compound  space group  system  theory  remark  result
orthorhombic Fe₄PtPd₃  No. 65  V_Pd× center (site 1 of 3), 32-atom supercell, elemental reference states  DFT (PBEsol)  -  ΔE_f 2.4 eV
triclinic HfZr₄N(110)  No. 2  11.1 Å thick  hybrid DFT (HSE06)  -  theoretical band-gap energy 0.0 eV
Ca2AsH  P4/nmm  (100) surface, 8.7 Å film  DFT (r2SCAN)  -  surface energy σ 0.7 J m-2
post-titanite CaGe₂O₅  -  Au_Ge center (6-fold site), site fraction 1/8  DFT (LDA)  doubtful: it includes the strain energy of another functional's geometry  substitution energy E_sub 6.4 eV
rhombohedral Ba₄Si₅Ge₃  No. 146  -  PET-OMAD-S (machine-learned potential)  -  isotropic aggregate V_S 2.468 km s⁻¹; Debye temperature from elastic constants 276.4 K
tetragonal AuCu₅Ga₂  No. 139  Ga_Cu× center (next to 8 Cu and 4 Ga), 32-atom supercell, elemental reference states  r²SCAN+SOC  doubtful: it includes the strain energy of another functional's geometry  ΔE_f 0.0 eV
monoclinic Hf₂S₃Te  No. 6  2D slab, N = 2 layers  HISS+SOC  -  theoretical band-gap energy 0.6 eV
monoclinic Cs₂KRbTeSe₅  No. 8  -  r²SCANh  doubtful: it includes the strain energy of another functional's geometry  E_mix (ref. Cs₂KRbTe₆ and Cs₂KRbSe₆, both Cm) -26.65 meV per atom
trigonal Hf₂SnS₆  No. 162  2D slab, N = 2 layers  HSE12s  -  theoretical band-gap energy 1.6 eV
ZnIn2S2Se2  P1  As substituting for S (site 2 of 2), 1 in 10  DFT (r2SCAN)  -  substitution energy E_sub 2.0 eV
cubic Mg₆In₂N  No. 225  -  DFT (PBEsol)  -  bulk modulus B 53 GPa
Cs2ReFBr5  I4mm  neutral Cs vacancy, 36-atom cell, from the pure elements  DFT (r2SCAN)  not the ground state  ΔE_f 4.7 eV
Ba3Sr2Ca  Cmmm  neutral O interstitial, 24-atom cell  DFT (r2SCAN)  -  average DOS within approximately ±0.4 eV of the Fermi level 1.356 states/eV per atom
orthorhombic TiNb₂Mo₃(110)  No. 38  7.8 Å thick  hybrid DFT (HSE06)  doubtful: it includes the strain energy of another functional's geometry  surface energy σ 2.9 J m-2
tetragonal Ag₂CuSnSe₄  No. 121  Ag_Sn× center, supercell size: 32 atoms  r²SCAN+SOC  -  average DOS within approximately ±0.4 eV of the Fermi level 0.564 states/eV per atom
orthorhombic HgZn₂S₃  No. 36  -  HSE12  -  theoretical band-gap energy 2.2 eV
tetragonal Ge₄Sn₄SeSTe₆  No. 107  -  DFT (PBEsol)  -  formation energy per atom -0.2 eV per atom
V8Mo  I4/mmm  -  PET-MAD-S 1.6 (machine-learned potential)  -  min. optical phonon freq. at Γ (imag. as negative) 147.1 cm⁻¹
cubic Fe₃As  No. 221  -  DFT (LDA)  doubtful  bulk modulus B 259 GPa
monoclinic Ca₃Ag₂F₈(100)  No. 10  20.0 Å thick  hybrid DFT (HSE06)  doubtful: the cell may not be fully relaxed  surface energy σ 0.3 J m-2
orthorhombic In₂Te(100)  No. 63  4.3 Å thick  hybrid DFT (HSE06)  doubtful  average DOS within approximately ±0.2 eV of the Fermi level 0.269 states/eV per atom
monoclinic BiAs₃S₆  No. 11  -  DFT (LDA)  doubtful: it includes the strain energy of another functional's geometry  formation energy per atom -0.3 eV per atom
L12 TiAl3  Pm-3m  Mo substituting for Al, 1 in 24  rMS-RPBEl  -  average DOS within approximately ±0.4 eV of the Fermi level 0.487 states/eV per atom
orthorhombic silver antimony sulfide (AgSbS₂)  No. 62  P_Sb center, site fraction 1/8  DFT (r2SCAN)  -  substitution energy E_sub 0.5 eV